Computed values

1. monoclinic Sr4TeSeH4 [P2/m]: BEEF-vdW (remark: doubtful: it includes the strain energy of another functional's geometry) alloy formation enthalpy from the I4/mmm parent compounds Sr2TeH2 and Sr2SeH2 9.221 meV per atom